[r2SCAN+rVV10] Cs4Zn2SnGeTe8 [Cc, monoclinic]: bulk modulus = 19 GPa
[perturbation theory (r2SCAN)] AgZnAuSiTe4 [I-4, tetragonal], temperature: 600, bands: hse06, carriers: holes, doping: 19: electronic permittivity, as AMSET was given it = 11.6
[DFT-PBEsol] SrNi2As [R-3m, rhombohedral], (0001) face, no spin: work function = 2.47 eV
[rev-vdW-DF2] Na2N [Fmmm, orthorhombic]: net magnetic moment = 0.00 μB/atom
[r2SCAN's bands fitted to HSE06's (with spin-orbit coupling)] Mg2NiO4 [Imma], temperature: 600, bands: hse06, doping: 21: band gap of the bands used, in HSE06 with spin-orbit coupling, negative for an overlap = 2.08 eV
[r2SCAN+rVV10] K11Bi5O12 [P1]: calculated band gap = 1.17 eV
[r2SCAN+rVV10] Rb6PdGe4Cl24 [C2/m, monoclinic]: shear modulus = 5 GPa, Young's modulus = 13 GPa
[r2SCAN+rVV10] Cs2TeSeS [Cc, monoclinic]: density = 4.52 g/cm³, energy above competing phases = 2 meV/atom, cohesive energy = 3.01 eV/atom
[Boltzmann equation in PET-MAD, on a structure that the potential relaxed and DFT didn't] Ba4Ru2O9 [P63/mmc, hexagonal], temperature: 300: mean lattice thermal conductivity at 300 K by the Boltzmann equation in a learned potential = 1.15 W/(m K), lattice thermal conductivity in its best direction at 300 K by the Boltzmann equation in a learned potential = 1.24 W/(m K), lattice thermal conductivity in its worst direction at 300 K by the Boltzmann equation in a learned potential = 0.97 W/(m K), ratio of the best direction's lattice thermal conductivity to the worst's at 300 K by the Boltzmann equation in a learned potential = 1.27, mean lattice thermal conductivity with one isotope of each element at 300 K by the Boltzmann equation in a learned potential = 1.18 W/(m K), mean width of the phonons, as a share of their frequency, at 300 K by the Boltzmann equation in a learned potential = 4.51 %
[r2SCAN+rVV10] TaV2Se6 [P-31m, trigonal]: net magnetic moment = 0.34 μB/atom
[r2SCAN+rVV10] MgVS2 [R-3m, rhombohedral]: shear modulus = 60 GPa, Young's modulus = 147 GPa
[linear response in r2SCAN] BaMgZn4 [P6/mmm], spin-orbit: if heavy: electron-phonon coupling λ = 0.45
[DFT-r2SCAN] Cu3Si2 [R-3m], (01-18) surface: work function = 4.51 eV
[the Boltzmann equation for a metal (on r2SCAN's electron-phonon coupling, with PBEsol's spin-orbit correction)] Hf3B3N [R-3m, rhombohedral], spin-orbit: if heavy: phonon-limited resistivity at 300 K in r2SCAN, with any correction for spin-orbit coupling = 23.08 μΩ cm, phonon-limited resistivity at 300 K along the best direction in r2SCAN, with any correction for spin-orbit coupling = 21.11 μΩ cm, ratio of the highest to the lowest resistivity by direction in r2SCAN, with any correction for spin-orbit coupling = 1.34, mean free path of electrons at 300 K in r2SCAN, with any correction for spin-orbit coupling = 11.1 nm, Drude lifetime of the electrons at 300 K = 16.7 fs, resistivity at 300 K of a square wire 8 nm wide in r2SCAN, with any correction for spin-orbit coupling = 46.3 μΩ cm
[r2SCAN+rVV10] InTe3 [Im-3m, cubic], (310) face: surface energy = 0.33 J/m2
[the Boltzmann equation for a metal (on r2SCAN's electron-phonon coupling, with PBEsol's spin-orbit correction)] Pt3Zn2Ga [Pmmm, orthorhombic], spin-orbit: if heavy: phonon-limited resistivity at 300 K in r2SCAN, with any correction for spin-orbit coupling = 6.82 μΩ cm, phonon-limited resistivity at 300 K along the best direction = 4.93 μΩ cm, ratio of the highest to the lowest resistivity by direction = 1.72, mean free path of electrons at 300 K in r2SCAN, with any correction for spin-orbit coupling = 22.8 nm, Drude lifetime of the electrons at 300 K in r2SCAN, with any correction for spin-orbit coupling = 16.4 fs, resistivity at 300 K of a square wire 8 nm wide in r2SCAN, with any correction for spin-orbit coupling = 13.9 μΩ cm